Calculated properties

1. Fe2Pt2PdMn2Ni (space group C2/m): r2SCAN+rVV10 net moment 2.04 μB/atom
2. MoCrIr6 (space group P4/mmm), -4.5% strain along the [100] axis, no transverse cell relaxation: GGA-PBEsol net moment 0.21 μB/atom
3. CeZnIn (space group P63/mmc), (11-20) plane strained biaxially by +0.75%: r²SCAN (remark: doubtful: it relaxed to a cell whose proportions differ from the given one's by over 8%) net moment 0.40 μB/atom
4. Fe3As2O8 (space group P-1): HISS net moment 0.92 μB/atom
5. alpha-iron, spiral order, spins rotating in 120° steps: DFT-LDA net moment 0.00 μB/atom; vs measured: Fe (Im-3m): saturation moment per atom = 2.2 μB (bulk)
6. FeCo2Ni2Pt (space group Amm2), Amm2 atomic arrangement with 50% mixed pairs: GGA-PBEsol net moment 1.26 μB/atom
7. Sc2MnZn (space group Cmmm), parallel spins: WC net moment 0.41 μB/atom
8. rutile vanadium dioxide (space group P42/mnm): r²SCAN net moment 0.33 μB/atom